Within r2SCAN meta-GGA, Ga₄AuIr₃La₂ (space group P4̄m2) is found to have an ε2^inter(3 eV) of 12 and an ε2^inter(5 eV) of 8.4. Within r2SCAN meta-GGA, SnY₄GeN (space group Cmcm) is found to have an electric field gradient (EFG) Vzz at tin nuclei of -6.10 ×10²¹ V/m², a (Vxx − Vyy)/Vzz at the Sn site of 0.06, an electric field gradient (EFG) Vzz at germanium nuclei of -4.46 ×10²¹ V/m², a (Vxx − Vyy)/Vzz at the Ge site of 0.03, a Ge quadrupolar coupling constant CQ (absolute value) of 21.1 MHz and a Ge NQR frequency ν_NQR (highest line) of 3.52 MHz. Sc₈CSe₄S₃ (space group R3̄m) was studied in r2SCAN meta-GGA, where its spectral extent of optical hyperbolicity equals 0.03 eV and its average interband contribution to Im(ε) in the 800–2500 nm range equals 20. Within r2SCAN meta-GGA, Co₄CrHf (space group F4̄3m) is found to have a computed E_gap with SO coupling of 0.00 eV. Al₂In₉Sr₃ (space group Immm) was studied in r2SCAN meta-GGA, where its spectral extent of optical hyperbolicity equals 0.00 eV and its average interband contribution to Im(ε) in the 800–2500 nm range equals 43. Within r2SCAN+rVV10 shifted to the HSE06 gap, C13H13N3O4 (space group Pc) is found to have a refractive index in the long-wavelength limit of 1.81, an ion-clamped dielectric constant of 3.28, a refractive index n (λ = 589 nm) of 1.88, a Δn(λ → ∞) of 0.333, a birefringence Δn at 589 nm of 0.375 and a νd of 14. Within r2SCAN meta-GGA, Al₄NiCo₂ (space group R3̄m) is found to have a DOS(EF) of 0.38 per eV per atom. Cu₄LaCa₂Si₄ (space group Immm) was studied in r2SCAN meta-GGA, where its unscreened plasma frequency equals 4.24 eV, its Fermi velocity vF (rms) equals 5.56 ×10⁵ m/s, its λ × ρ0 equals 16.0 ×10⁻¹⁶ Ω m², its plasma frequency along the direction where it is lowest equals 4.08 eV, its largest intraband plasma frequency equals 4.50 eV and its figure of merit ρλ along the optimal transport axis equals 14.2 ×10⁻¹⁶ Ω m². C₈H₁₃CdCl₂N₅O₄ (space group P1̄) was studied in r2SCAN+rVV10 shifted to the HSE06 gap, where its refractive index in the long-wavelength limit equals 1.73, its ion-clamped dielectric constant equals 3.01, its refractive index n (λ = 589 nm) equals 1.77, its Δn(λ → ∞) equals 0.233, its birefringence Δn at 589 nm equals 0.266 and its νd equals 27. Within r2SCAN+rVV10 shifted to the HSE06 gap, ordered Cs₀.₅Rb₀.₅Se (space group P6̄2m) is found to have a computed offset of the absorption onset above the band gap of 0.54 eV, a direct-transition absorption onset at α = 10 × 10⁴ cm⁻¹ of 4.86 eV, an α at 589 nm (direct transitions only) of 0.10 per μm and a theoretical maximum power conversion efficiency of a 0.5 μm thick solar cell from direct absorption of 9.5 %. PtMn₂BiO₈ (space group Cmmm) was studied in r2SCAN+U, where its electric field gradient (EFG) Vzz at bismuth nuclei equals 28.9 ×10²¹ V/m², its (Vxx − Vyy)/Vzz at the Bi site equals 0.47, its Bi quadrupolar coupling constant CQ (absolute value) equals 295 MHz, its Bi NQR frequency ν_NQR (highest line) equals 48.2 MHz, its electric field gradient (EFG) Vzz at manganese nuclei equals -1.82 ×10²¹ V/m² and its (Vxx − Vyy)/Vzz at the Mn site equals 0.18. Within r2SCAN+rVV10 shifted to the HSE06 gap, SrCaAg2Cl6 (space group R3) is found to have a direct-transition absorption onset at α = 1 × 10⁴ cm⁻¹ of 5.24 eV, a computed offset of the absorption onset above the band gap of 1.17 eV, a direct-transition absorption onset at α = 10 × 10⁴ cm⁻¹ of 5.75 eV, an α at 589 nm (direct transitions only) of 0.00 per μm and a theoretical maximum power conversion efficiency of a 0.5 μm thick solar cell from direct absorption of 0.0 %. Within r2SCAN meta-GGA, CrSi2-type niobium digermanide is found to have a DOS(EF) of 0.47 per eV per atom. Zn₃Pt₂Sc (space group P6/mmm) was studied in r2SCAN meta-GGA, where its electric field gradient (EFG) Vzz at scandium nuclei equals 8.18 ×10²¹ V/m², its (Vxx − Vyy)/Vzz at the Sc site equals 0.00, its Sc quadrupolar coupling constant CQ (absolute value) equals 43.5 MHz, its Sc NQR frequency ν_NQR (highest line) equals 9.32 MHz, its electric field gradient (EFG) Vzz at zinc nuclei equals 8.67 ×10²¹ V/m² and its (Vxx − Vyy)/Vzz at the Zn site equals 0.53. Within r2SCAN meta-GGA, GdNi (space group Cmcm) is found to have an unscreened plasma frequency of 4.22 eV, a Fermi velocity vF (rms) of 4.52 ×10⁵ m/s, a λ × ρ0 of 13.3 ×10⁻¹⁶ Ω m², a plasma frequency along the direction where it is lowest of 3.34 eV, a largest intraband plasma frequency of 4.85 eV and a figure of merit ρλ along the optimal transport axis of 10.5 ×10⁻¹⁶ Ω m². PtSr₃P₂ (space group Pnma) was studied in r2SCAN+rVV10, where its energy above the ground-state hull equals 65 meV per atom, its E_coh per atom equals 4.33 eV per atom, its density equals 5.53 g cm⁻³ and its ΔEf with SOC equals -1.143 eV per atom.